## 10H-lead iodide, two-dimensional crystal, 1 ML
rev-vdW-DF2 results
ionization potential: 6.5 eV

## monoclinic indium oxide (In2O3) (C2/m, #12), (100) surface, 6.4 Å thick layer
PBE results
ionization potential: 6.5 eV
experiment: In2O3 (Ia-3): ionisation energy = 8.15 eV

## HgZnTe2 (R3m), (11-20) surface, 8.9 Å film
PBEsol results
ionization potential: 5.1 eV

## Bi5SbSeTe8, neutral Se-on-Te antisite (SeTe) (site 3 of 8) in a sheet, periodic cell with 30 atoms
r2SCAN+D4 results
ionization potential: 5.5 eV

## rhombohedral InGa2Al2Sb5 (R3m, #160), (11-20) surface, 4.5 Å thick layer
r2SCAN results
ionization potential: 5.2 eV

## orthorhombic SnSi2Ge3 (Imm2, #44), (010) surface, slab thickness 12.1 Å, H-passivated
PBE0@PBE results
ionization potential: 4.8 eV

## HfSiC2 (R3m), (11-20) surface, 9.8 Å film
HSE06@PBE results
ionization potential: 4.1 eV

## tetragonal lead fluoride (PbF2) (P41212, #92), (001) surface, 8.0 Å thick layer
PBEsol results
ionization potential: 6.5 eV

## trigonal Cd2SeTe (P3m1, #156), (11-20) surface, 4.5 Å thick layer
HSE06@PBE results
ionization potential: 6.2 eV

## orthorhombic Cd2Hg3Se2Te3 (Imm2, #44), (100) surface, 4.5 Å thick layer
PBE results
ionization potential: 5.1 eV

## rhombohedral Mg3ZnO4 (R-3m, #166), (11-20) surface, 7.5 Å thick layer
LDA results
ionization potential: 4.9 eV

## NbMoReS6, neutral S vacancy (VS) (next to 1 Mo and 2 Re) in a sheet, periodic cell with 27 atoms
r2SCAN results
ionization potential: 5.7 eV

## CdPO3, two-dimensional crystal
PBEsol results
ionization potential: 7.6 eV

## cubic diamond (carbon), (111) surface, slab thickness 4.1 Å, H-passivated
r2SCAN results
ionization potential: 4.1 eV

## monoclinic Ge4Si (C2/m, #12), (100) surface, slab thickness 17.4 Å, H-passivated
PBE results
ionization potential: 4.5 eV

## rock-salt scandium nitride, (001) surface, 6.8 Å thick layer
r2SCAN results
ionization potential: 3.7 eV

## orthorhombic HZO (HfZrO4) (Pmmn, #59), (010) surface, 7.1 Å thick layer
PBE results
ionization potential: 6.0 eV

## rhombohedral LaAuO2 (R-3m, #166), (11-20) surface, 7.8 Å thick layer
PBEsol+D3 results
ionization potential: 4.0 eV

## trigonal InGaS2 (P-3m1, #164), two-dimensional crystal, 1 ML
r2SCAN+D3(BJ) results
remark: doubtful
ionization potential: 6.8 eV

## trigonal InGa2PAs2 (P3m1, #156), (11-20) surface, 4.0 Å thick layer
HSE06 results
ionization potential: 5.7 eV

## SnGe2Se2Te (P3m1), (11-20) surface, 4.2 Å film
HSE06@PBE results
ionization potential: 5.3 eV

## tetragonal BaClBr (P4/nmm, #129), (100) surface, 7.4 Å thick layer
SCAN results
ionization potential: 7.4 eV

## tetragonal cadmium oxide (CdO) (P42/mnm, #136), (100) surface, 12.2 Å thick layer
PBE+D3 results
ionization potential: 5.6 eV

## monoclinic Sb2AsS2 (C2/m, #12), (110) surface, 3.7 Å thick layer
PBEsol results
ionization potential: 4.9 eV

## V2Cl2FBr3, two-dimensional crystal
HSE03 results
remark: doubtful
ionization potential: 7.5 eV

## trigonal Ga2PAs (P3m1, #156), (11-20) surface, 4.0 Å thick layer
HSE06@PBE results
ionization potential: 6.1 eV

## monoclinic yttrium hafnate (Y2Hf2O7) (C2/m, #12), (010) surface, 14.1 Å thick layer
LDA results
ionization potential: 5.7 eV

## gallium selenide (GaSe), two-dimensional crystal
HSE06@PBE results
ionization potential: 6.2 eV

## tetragonal In2BAlN4 (I-4, #82), (100) surface, 11.4 Å thick layer
PBEsol results
ionization potential: 5.1 eV

## zinc-blende GaAs (F-43m), (110) surface, 8.2 Å film
MS2 results
ionization potential: 5.2 eV
experiment: ionisation energy = 5.49 eV ((110) face, photothreshold)

## MgMnS2 (Cm), (010) surface, 3.6 Å film
PBE results
remark: not the ground state
ionization potential: 4.4 eV

## alpha-quartz silica, (0001) surface, 5.5 Å thick layer
PBEsol results
ionization potential: 8.3 eV
experiment: SiO2 (amorphous): ionisation energy = 9.4 eV